Compound  Space group  System  Functional  Remark  Result
Si  Fd-3m  interstitial O at the extrinsic stacking fault on (111), charge 0  r2SCAN (VASP)  -  net Bader charge on O at the most stable site in or next to the fault -1.7 e; closest oxygen–silicon contact at the energetically preferred site in or adjoining the fault 1.608 Å; shortest nearest-neighbour distance d(O–Si) at a site remote from the fault 1.608 Å; defect relaxation volume away from the fault, in the bulk-like region 12.5 Å³
HfO$_{2}$(-111) (monoclinic, hydroxylated, 2.3 terminal OH nm⁻² + 2.3 bridging OH nm⁻²)  -  O atom (bonded to C, and to Hf of the surface) of intact adsorbed tBuCOOH, adsorption density 0.76 nm⁻²  r2SCAN on r2SCAN+rVV10 geometries  at best metastable, as a reacted form is lower  net Bader charge of the oxygen atom in the ground state -1.27 e; net Bader charge of the core-ionized oxygen atom, core-hole charge included -0.74 e; number of electrons gained by the adsorbate on core-hole formation from Bader analysis, which overestimates the charge transfer 0.15
hydroxylated wurtzite ZnO(0001) with a bridging OH density of 5.6 × 10¹⁴ cm⁻²  -  O atom (in C2F3O2; bonded to C, and to Zn of the surface; one of 2 alike) of the adsorbed product of the step OH* + CF3COOH → O2CCF3* + H2O, adsorption density 0.92 nm⁻²  r2SCAN on r2SCAN+rVV10 geometries  the slab has an unscreened polarization field; the product may have lower forms  net Bader charge of the oxygen atom in the ground state -1.23 e; net Bader charge of the core-ionized oxygen atom, core-hole charge included -0.72 e; number of electrons gained by the adsorbate on core-hole formation from Bader analysis, which overestimates the charge transfer 0.18; CLS_max − CLS_min for O 1s over like atoms (initial state) 0.06 eV
alpha-alumina  -  H-C pair (H$_{i}$–C$_{O}$), defect charge of +3  DFT-r2SCAN  -  Bader effective charge of an individual O atom at a distance of 1.7 Å from the defect center -1.41 e; Bader effective charge of an individual O atom at a distance of 1.9 Å from the defect center -1.40 e; Bader effective charge of an individual Al atom at a distance of 2.0 Å from the defect center 2.50 e; Bader effective charge of an individual Al atom at a distance of 2.3 Å from the defect center 2.48 e; mean Bader charge on 2 O atoms at 2.4 Å from the defect centre -1.66 e; Bader effective charge of an individual Al atom at a distance of 2.4 Å from the defect center 2.49 e
non-crystalline SiO$_{2}$ carrying 4.1 OH per nm² of surface  -  surface O atom (bonded to Si, and to Ga of the adsorbate; 0.6 Å below the adsorbate-free surface's top heavy atom; one of 2 alike) beside the adsorbed product of the step O-H* + (O)2GaEt* → (O)3Ga* + C2H6 (earlier: GaEt3 binds at O-H and loses Et as C2H6, then the grafted group loses Et as C2H6 to another O-H), adsorption density 0.69 nm⁻²  r2SCAN on r2SCAN+rVV10 geometries  one small patch, and a learned potential made the glass; the surface is metastable, as it has a lower form; the product may have lower forms  net Bader charge of the oxygen atom in the ground state -1.42 e; net Bader charge of the core-ionized oxygen atom, core-hole charge included -0.80 e; CLS_max − CLS_min for O 1s over like atoms (initial state) 0.06 eV
bixbyite indium oxide  -  O-Sn pair (O$_{i}$–Sn$_{In}$), -1 charge state, on the indium site with 6 oxygen neighbors between 2.13 and 2.23 Å  DFT-r2SCAN  -  Bader effective charge of an individual O atom at a distance of 3.3 Å from the defect center -1.28 e; mean Bader charge on 2 O atoms at 3.4 Å from the defect centre -1.28 e; Bader effective charge of an individual In atom at a distance of 3.4 Å from the defect center 1.93 e; Bader effective charge of an individual In atom at a distance of 3.5 Å from the defect center 1.93 e
Ir(111), with a quarter layer of O in fcc hollows (2×2)  -  O atom (bonded to H and C, and to Ir of the surface; donating an H bond to O) of intact adsorbed iPrOH, coverage 0.98 per nm²  r2SCAN on r2SCAN+rVV10 geometries  -  net Bader charge of the oxygen atom in the ground state -1.16 e; net Bader charge of the core-ionized oxygen atom, core-hole charge included -0.78 e; number of electrons gained by the adsorbate on core-hole formation from Bader analysis, which overestimates the charge transfer 0.32
cubic Y2O3  Ia-3  Si on Y's site next to interstitial O, charge +1, on the Y site with 6 O at 2.25 to 2.33 Å  DFT-r2SCAN  -  Bader effective charge of an individual O atom at a distance of 0.9 Å from the defect center -0.88 e; Bader effective charge of an individual O atom at a distance of 1.9 Å from the defect center -1.56 e; Bader effective charge of an individual O atom at a distance of 2.0 Å from the defect center -1.59 e; Bader effective charge of an individual O atom at a distance of 2.1 Å from the defect center -0.77 e; Bader effective charge of an individual O atom at a distance of 2.3 Å from the defect center -1.59 e; Bader effective charge of an individual O atom at a distance of 2.8 Å from the defect center -1.42 e
HZO  Pc, No. 7  Si-C pair (Si$_{Hf}$–C$_{O}$), -2 charge state, polar o-phase, Hf and Zr ordered on alternate (001) planes, O site with O–Hf = 2.13–2.25 Å (×2) and O–Zr = 2.13–2.26 Å (×2)  DFT-r2SCAN  -  Bader effective charge of an individual O atom at a distance of 1.9 Å from the defect center -1.47 e; Bader effective charge of an individual O atom at a distance of 2.3 Å from the defect center -1.51 e; Bader effective charge of an individual O atom at a distance of 2.4 Å from the defect center -1.51 e; Bader effective charge of an individual Zr atom at a distance of 2.5 Å from the defect center 2.52 e; Bader effective charge of an individual O atom at a distance of 2.6 Å from the defect center -1.27 e; Bader effective charge of an individual O atom at a distance of 2.8 Å from the defect center -1.26 e
clean C54-TiSi$_{2}$(001)  -  O atom (in O4Ru; bonded to Ru, and to Si and Ti of the surface; one of 4 alike) of reacted RuO4 (split into O3Ru (on Si and Ti) and O (on Si and Ti)), adsorption density 0.64 nm⁻²  r2SCAN on r2SCAN+rVV10 geometries  the thin slab distorts; the surface is metastable, as it has a lower form; other products may be lower  net Bader charge of the oxygen atom in the ground state -1.35 e; net Bader charge of the core-ionized oxygen atom, core-hole charge included -0.88 e; number of electrons gained by the adsorbate on core-hole formation from Bader analysis, which overestimates the charge transfer 0.60; CLS_max − CLS_min for O 1s over like atoms (initial state) 0.21 eV
amorphous InGaZnO4 with 6.9 OH per nm²  -  surface O atom (bonded to H, Zn and Ga; donating an H bond to Br; 0.5 Å below the adsorbate-free surface's top heavy atom) beside reacted HBr (split into Br (on Ga) and H (on O)), coverage 0.86 per nm²  r2SCAN on r2SCAN+rVV10 geometries  one small patch, and a learned potential made the glass; the surface is metastable, as it has a lower form; other products may be lower  net Bader charge of the oxygen atom in the ground state -1.28 e; net Bader charge of the core-ionized oxygen atom, core-hole charge included -0.80 e
Mo(110), with half a layer of O in threefold hollows (2×1)  -  surface O atom (bonded to 3 Mo, and to Al of the adsorbate; 0.2 Å above the adsorbate-free surface's top heavy atom) beside intact adsorbed AlCl3, coverage 0.89 per nm²  r2SCAN on r2SCAN+rVV10 geometries  at best metastable, as a reacted form is lower  net Bader charge of the oxygen atom in the ground state -1.37 e; net Bader charge of the core-ionized oxygen atom, core-hole charge included -0.89 e
baddeleyite (zirconia)  -  Bi incorporated on the Zr sublattice, defect charge of +1  DFT-r2SCAN  -  mean Bader charge on 3 O atoms at 2.1 Å from the defect centre -1.23 e; mean Bader charge on 3 O atoms at 2.2 Å from the defect centre -1.27 e; Bader effective charge of an individual O atom at a distance of 2.3 Å from the defect center -1.30 e; Bader effective charge of an individual Zr atom at a distance of 3.4 Å from the defect center 2.66 e; mean Bader charge on 5 Zr atoms at 3.5 Å from the defect centre 2.67 e; Bader effective charge of an individual O atom at a distance of 3.6 Å from the defect center -1.30 e
rutile germanium dioxide  -  Hf incorporated on the Ge sublattice, charge 0, atom: O with 2 Ge at 1.86 to 1.87 Å and 1 Hf at 2.03 Å, 2.0 Å from the defect  DFT-r2SCAN  -  net Bader charge on O in the ground state -1.31 e; defect-induced change in the Bader charge on oxygen -0.02 e
β-Si$_{3}$N$_{4}$(0001) surface with 6.0 NH$_{2}$ and 6.0 NH groups per nm²  -  O atom (in C5HF6O2, which has no bond to the surface; bonded to C; accepting an H bond from N; one of 2 alike) of reacted hexafluoroacetylacetone (enol) (split into C5HF6O2 (with no bond to the surface) and H (on N)), adsorption density 0.67 nm⁻²  r2SCAN on r2SCAN+rVV10 geometries  other products may be lower  net Bader charge of the oxygen atom in the ground state -1.18 e; net Bader charge of the core-ionized oxygen atom, core-hole charge included -0.71 e; number of electrons gained by the adsorbate on core-hole formation from Bader analysis, which overestimates the charge transfer 0.08; CLS_max − CLS_min for O 1s over like atoms (initial state) 0.07 eV
TiB2  P6/mmm  O trapped at a vacancy of Ti, O next to 2 B  DFT-r2SCAN  -  q$_{Bader}$(O) -1.60 e; volume of the O atom's Bader basin 9.9 Å³
bare Ru(0001) slab  -  O atom (bonded to 3 Ru of the surface) of adsorbed atomic O, adsorption density 0.99 nm⁻²  r2SCAN on r2SCAN+rVV10 geometries  -  net Bader charge of the oxygen atom in the ground state -0.86 e; net Bader charge of the core-ionized oxygen atom, core-hole charge included -0.64 e; number of electrons gained by the adsorbate on core-hole formation from Bader analysis, which overestimates the charge transfer 0.79
monoclinic HfO2(010) between TiN(001) electrodes  -  added O atom (bonded to 3 Hf at 2.10 to 2.20 Å and 1 Ti at 2.16 Å; 2.1 Å into the monoclinic HfO2(010) from the electrode's outer plane) at interstitial O (2.1 Å into the monoclinic HfO2(010) from the electrode's outer plane) in a stack  DFT-r2SCAN  one small model of the interface; the stack has a lower, rebuilt form; includes a wider rearrangement of the stack; atoms move off their sites  ground-state net Bader charge on the oxygen atom -1.37 e; electron gain Δn at the core-hole site (bands within ~1 eV of E$_{F}$) 0.00
(0001) surface of 4H-SiC with every top-layer Si atom terminated by a single OH  -  O atom (bonded to O of the surface; accepting 2 H bonds from O) of adsorbed atomic O, adsorption density 1.02 nm⁻²  r2SCAN on r2SCAN+rVV10 geometries  an idealized termination; at best metastable, as a reacted form is lower  net Bader charge of the oxygen atom in the ground state -0.51 e
additional O atom in a-Ti$_{37}$Al$_{27}$C$_{36}$  -  in one cell, at the highest saddle of the easiest endless path, with nearby atoms Al 1.80, Al 1.87, Ti 1.96, Ti 2.46 Å away  DFT-r2SCAN  a learned potential made the glass  Bader atomic charge q(O) -1.65 e; partial atomic volume Ω_O (rough estimate) 3.7 Å³; maximum host-atom displacement (Al atom) 0.33 Å
amorphous Al2O3 between W(110) electrodes with 6.2 more O per nm²  -  O atom (bonded to 1 Al at 1.81 Å and 3 W at 2.03 to 2.15 Å; 3.0 Å from the defect's centre; 1.1 Å outside the electrode's outer plane) at Cl on O's site (1.8 Å into the amorphous Al2O3 from the electrode's outer plane) in a stack  DFT-r2SCAN  one small model of the interface; the stack has a lower, rebuilt form; includes a wider rearrangement of the stack; atoms move off their sites  ground-state net Bader charge on the oxygen atom -1.38 e
an extra O atom in amorphous Mo2C  -  in one cell, at the most stable site, with nearby atoms Mo 2.03, Mo 2.05, Mo 2.09, Mo 2.10 Å away  DFT-r2SCAN  a learned potential made the glass  Bader atomic charge q(O) -1.17 e; partial atomic volume Ω_O (rough estimate) 5.0 Å³; maximum host-atom displacement (Mo atom) 0.21 Å
cuprite (cuprous oxide)  -  Zn incorporated on the Cu sublattice, defect charge of +1  DFT-r2SCAN  -  mean Bader charge on 2 O atoms at 1.9 Å from the defect centre -1.12 e; Bader effective charge of an individual Cu atom at a distance of 2.9 Å from the defect center 0.55 e; mean Bader charge on 9 Cu atoms at 3.0 Å from the defect centre 0.55 e; mean Bader charge on 2 Cu atoms at 3.1 Å from the defect centre 0.56 e; Bader effective charge of an individual O atom at a distance of 3.5 Å from the defect center -1.10 e
bare RuAl(110)  -  O atom (bonded to C and Ti, and to Ru of the surface) of intact adsorbed Ti(OMe)4, coverage 1.00 per nm²  r2SCAN on r2SCAN+rVV10 geometries  -  net Bader charge of the oxygen atom in the ground state -1.15 e; net Bader charge of the core-ionized oxygen atom, core-hole charge included -0.73 e; number of electrons gained by the adsorbate on core-hole formation from Bader analysis, which overestimates the charge transfer 0.60